DFT results

| Formula | Space group | Case | Theory | Remark | Result |
|---|---|---|---|---|---|
| Mn3CuZn4 | Cmmm | +1.2% shear strain between [010] and [001] | DFT (PBEsol) | - | average nearest-neighbour interatomic distance 2.565 Å; smallest first-neighbour distance of copper 2.549 Å; largest Cu–ligand distance in the first coordination shell 2.747 Å |
| Ni$_{2}$AuSn | #63 | (001)-plane biaxial strain: +2.4%, cell clamped out of plane | DFT (PBEsol) | - | average nearest-neighbour interatomic distance 2.614 Å; smallest first-neighbour distance of nickel 2.601 Å; largest Ni–ligand distance in the first coordination shell 2.836 Å |
| InTe | C2/m | on the lattice of InSe | PBE+D3(BJ) | - | average nearest-neighbour interatomic distance 2.774 Å; Te-site bond length averaged over the 3 nearest neighbours 2.839 Å |
| Au | #225 | - | DFT (PBE) | doubtful | average nearest-neighbour interatomic distance 2.951 Å |
| Mo$_{4}$Te$_{3}$S$_{5}$ | #8 | (100)-plane biaxial strain: -1.5%, cell clamped out of plane | PBE+D3(BJ) | - | average nearest-neighbour interatomic distance 2.464 Å; smallest first-neighbour distance of molybdenum 2.375 Å; largest Mo–ligand distance in the first coordination shell 2.719 Å |
| high-temperature clinoenstatite (MgSiO$_{3}$) | - | uniaxially strained by +2% along [010], zero transverse strain | DFT (PBEsol) | - | average nearest-neighbour interatomic distance 1.708 Å; smallest first-neighbour distance of magnesium 2.029 Å; largest Mg–ligand distance in the first coordination shell 2.344 Å |
| Ge$_{2}$SSe$_{3}$ | - | nanosheet, lattice fixed to that of Sn$_{2}$SSe$_{3}$ | DFT (PBE) | - | average nearest-neighbour interatomic distance 2.567 Å; geometric thickness (center to center of the outermost atoms) 2.987 Å; Ge-site bond length averaged over the 6 nearest neighbours 2.624 Å |
| MoS$_{2}$ | - | nanosheet, lattice fixed to that of TaS$_{2}$ | DFT (PBEsol) | - | average nearest-neighbour interatomic distance 2.430 Å; geometric thickness (center to center of the outermost atoms) 3.018 Å; Mo-site bond length averaged over the 6 nearest neighbours 2.430 Å |
| InAl5N6 | Cm | -1.5% uniaxial strain along [100], other dimensions held | DFT (PBEsol) | - | average nearest-neighbour interatomic distance 1.896 Å; smallest first-neighbour distance of nitrogen 1.833 Å; largest N–ligand distance in the first coordination shell 2.134 Å |
| FeOCl | - | sheet | DFT (PBEsol) | not the ground state | average nearest-neighbour interatomic distance 2.037 Å; geometric thickness (center to center of the outermost atoms) 5.098 Å; a 3.216 Å; cell parameter along the b axis 3.723 Å; Fe-site bond length averaged over the 4 nearest neighbours 2.013 Å |
| M'-YTaO$_{4}$ | - | uniaxially strained by +2% along [010], zero transverse strain | DFT (PBE) | - | average nearest-neighbour interatomic distance 1.994 Å; smallest first-neighbour distance of oxygen 1.890 Å; largest O–ligand distance in the first coordination shell 2.010 Å |
| cubic TiB | #225 | lattice fixed to that of TiC | DFT (PBEsol) | - | average nearest-neighbour interatomic distance 2.147 Å; B-site bond length averaged over the 6 nearest neighbours 2.147 Å |